DFT results

[MACE-MPA-0 (machine-learned potential)] rock-salt GaTe (Fm-3m), S substituting for Te, 1 in 27: energy of substitution = -0.1 eV
[PET-OMat-S (machine-learned potential)] AuNi4Tm (F-43m), substitutional Li on the Au site, 1 out of 4: energy of substitution = 0.3 eV
[SevenNet-0 (machine-learned potential)] AgCo3Ir2 (P3m1): single-crystal elastic constant C44 = 41.12 GPa, isotropic Poisson ratio (VRH) = 0.374, polycrystalline longitudinal sound velocity = 4.628 km/s, transverse wave speed cT in a polycrystalline solid = 2.075 km/s, θD from elastic constants = 293.9 K
[BEEF-vdW] Ti2VGe2 (P4/mbm) (remark: doubtful: it includes the strain energy of another functional's geometry): E_f = -0.5 eV/atom
[HSE] YScNi2Zn (Imm2), (010) surface, 10.4 Å film: work function Φ = 3.5 eV
[r²SCAN] Se4SiZn2 (I-42d): mean atomic volume = 23 Å3/atom
[r2SCAN+SOC] Hf2N3Sc (P-3m1) (remark: doubtful: it includes the strain energy of another functional's geometry): E_f = -2.0 eV/atom
[HSE] In3Ga2N5 (R3m), neutral Ga-on-In antisite (site 2 of 3), 30-atom cell: calculated max. energy gap near EF = 1.088 eV, calculated HOMO-LUMO gap = 1.088 eV
[r2SCAN+SOC] Tl2ZnF4 (I4/mmm): mean atomic volume = 17 Å3/atom
[TM] A15 Ta3Au (Pm-3n), Pb substituting for Ta, 1 in 24 (remark: doubtful: the average over energy may be far from the value at the Fermi level itself, and can even change the other way): density of states within about 0.4 eV of the Fermi energy = 0.980 states/eV per atom
[GGA-PBEsol] AgAu4Ni (P4/mmm): mean atomic volume = 16 Å3/atom
[GGA-PBEsol] ordered W0.5Mo0.5S1.5Se0.5 (Pmc21), substitutional Sb on the S site (site 3 of 3), 1 out of 12 (remark: doubtful: it includes the strain energy of another functional's geometry): energy of substitution = 2.6 eV
[r²SCAN] Y2Pt4Al3Ge (P-4m2), neutral Y vacancy, 30-atom cell: average outward breathing displacement of the defect's nearest neighbours = -0.012 Å, maximum displacement of a host atom from its unrelaxed position = 0.087 Å
[HSE] Al2GeMgN4 (Pm), substitutional O on the N site (next to 1 Al, 1 Ge and 2 Mg), 1 out of 16: energy of substitution = -1.0 eV
[TASK] ordered HgS0.5Se0.5(1 1 0) surface (I-42d), 6.4 Å thin film: calculated smallest direct gap = 1.458 eV
[r²SCAN] La2Ru2GeSi (P4mm): unit-cell parameter a = 4.291 Å, unit cell dimension c = 7.139 Å, crystallographic density Dx = 7.337 g/cm^3, average nearest-neighbor distance = 2.662 Å, average distance from Ge to its 4 nearest neighbors = 2.511 Å
[optB88-vdW] yttrium hexaboride (YB6) (Pm-3m), substitutional Sn on the Y site, 1 out of 8 (remark: doubtful: it includes the strain energy of another functional's geometry): energy of substitution = 4.7 eV
[GGA-PBEsol] Ag3Zr2 (I4/mmm): single-crystal elastic constant C33 = 128.6 GPa, single-crystal elastic constant C44 = 73.37 GPa, isotropic Poisson ratio (VRH) = 0.347, polycrystalline longitudinal sound velocity = 4.384 km/s, transverse wave speed cT in a polycrystalline solid = 2.120 km/s, θD from elastic constants = 265.9 K
[HSE] titanium diselenide (TiSe2) (Fd-3m), (0 0 1) slab, 12.6 Å thin film: electron affinity χ = 5.5 eV
[GGA-PBEsol] HfTiIr4Zn2 (P4/mmm), neutral Zn vacancy (site 1 of 2), 32-atom cell: density of states within about 0.4 eV of the Fermi energy = 0.261 states/eV per atom
[r²SCAN] Pb7Se4Te3 (Immm), neutral Pb antisite on the Se site (site 2 of 2), 28-atom simulation cell: average outward breathing displacement of the defect's nearest neighbours = 0.053 Å, maximum displacement of a host atom from its unrelaxed position = 0.094 Å
[r²SCAN] Pt2Si3 (P63/mmc), Rh substituting for Pt, 6.25% Rh: density of states within about 0.4 eV of the Fermi energy = 0.265 states/eV per atom
[r²SCAN] As6Ga4In3P (R3m): calculated max. energy gap near EF = 0.238 eV, calculated HOMO-LUMO gap = 0.238 eV
[r²SCAN] As4BiLa5(1 1 0) surface (I4/mmm), 9.3 Å thin film: electron affinity χ = 3.7 eV
[r²SCAN] CuBiS2 (R-3m), (11-20) surface, 8.3 Å film: electron affinity χ = 3.4 eV
[r²SCAN] Ca8Pt5Au (I-4), Cd substituting for Ca (3-fold site), 1 in 16: density of states within about 0.4 eV of the Fermi energy = 0.380 states/eV per atom
[optPBE-vdW] Ni2RuW(1 0 0) surface (I4/mmm), 3.6 Å thin film: work function Φ = 4.9 eV
[r²SCAN] MoNi2Ru2 (I4mm): density of states within about 0.2 eV of the Fermi energy = 1.143 states/eV per atom
[r²SCAN] ordered Cd0.8Hg0.2S0.6Te0.4 (Cm), neutral Hg antisite on the Cd site (next to 3 S and 1 Te), 30-site supercell, all Δμ = 0 relative to the elemental phases: defect formation energy = 1.1 eV
[r2SCAN+D3(BJ)] S5Sb6Se (P1) (remark: doubtful): density of states within about 0.4 eV of the Fermi energy = 0.120 states/eV per atom
[HSE] Pt4Sr3Zn4 (Immm), neutral vacancy on the Zn sublattice (3-fold site), 33-site supercell, all Δμ = 0 relative to the elemental phases (remark: doubtful: it includes the strain energy of another functional's geometry): defect formation energy = 1.3 eV
[optB88-vdW] RbMnAs (P4/nmm), neutral Rb vacancy, 24-atom cell, from the pure elements (remark: doubtful: it includes the strain energy of another functional's geometry): defect formation energy = 1.2 eV